Simulation summary

## Bi2Se3/Sb2Te3 heterobilayer
HSE06 with r²SCAN's spin-orbit shift results
remark: unreliable, as it has next to no gap
calculated band gap of the bottom layer: 0.718 eV
calculated band gap of the top layer: 0.915 eV

## MoO3 on Cu2WS4
HSE06 with r²SCAN's spin-orbit shift results
remark: unreliable, as it has next to no gap
calculated band gap of the bottom layer: 2.48 eV
calculated band gap of the top layer: 3.04 eV